Computed values

* CaCuBi (space group F-43m), (110) surface, 11.6 Å film: DFT-r2SCAN (remark: doubtful: it includes the strain energy of another functional's geometry) surface energy 0.80 J/m²
* CoAl6Ge2 (space group P-62m), (10-10) surface, 17.2 Å film: HISS computed band gap 0.00 eV
* Ni₂SiO₄ spinel, boron-for-nickel substitution, 1 in 8: r²SCAN+rVV10 net spin moment of the cell 13 μB, largest spin moment on one atom 1.656 μB
* tetragonal Rh₃Ti₅ (space group P4/mmm), tantalum-for-titanium substitution (site 1 of 3), 1 in 20: r²SCAN-L (remark: doubtful: it includes the strain energy of another functional's geometry) substitution energy 1.05 eV
* orthorhombic IrTiGe (space group Pnma), neutral hydrogen interstitial, 24-atom cell, from the pure elements: SevenNet-0 (machine-learned potential) defect formation energy -0.02 eV
* trigonal Mo₂VCsO₈ (space group P3̄), tungsten-for-molybdenum substitution, 1 in 6: rMS-RPBEl net spin moment of the cell 6 μB, largest spin moment on one atom 1.734 μB
* Rh4Al (space group I4/m), Sn substituting for Al, 25% Sn: DFT-PBEsol density of states within about 0.4 eV of the Fermi level 0.983 states/eV per atom
* tetragonal PtPdCaGe₂ (space group I4̄m2), gold-for-palladium substitution, 1 in 5: DFT-HSE06 substitution energy 1.00 eV
* hexagonal AgGdGe (space group P6̄2m): DFT-HSE06 computed band gap 0.00 eV
* orthorhombic TiSi (space group Cmcm), (010) face, 4.7 Å film: DFT-r2SCAN surface energy 1.76 J/m²
* orthorhombic ZnHgSe₂ (space group Pna2₁), (100) face, 7.2 Å film: BLYP+D3 (remark: doubtful: it includes the strain energy of another functional's geometry) surface energy 0.48 J/m²
* tetragonal Ga₅Mn₂Ti (space group I4/mmm), (100) face, 9.5 Å film: DFT-HSE06 net moment 0.92 μB per atom
* monoclinic Ir₃Ru₃W₂ (space group Pm), neutral missing tungsten atom (site 1 of 2), 32-atom cell: DFT-HSE06 density of states within about 0.4 eV of the Fermi level 0.530 states/eV per atom
* CaCuO2 (space group P4/mmm), Cl substituting for O, 1 in 16: TM (remark: doubtful: it includes the strain energy of another functional's geometry) substitution energy 2.03 eV
* Y2ScGe2 (space group P4/mbm): DFT-PBEsol volume 22.2 Å³ per atom
* orthorhombic Mo₆Ti (space group Fmmm), (100) face, 7.8 Å film: HSEsol density of states within about 0.2 eV of the Fermi level 0.714 states/eV per atom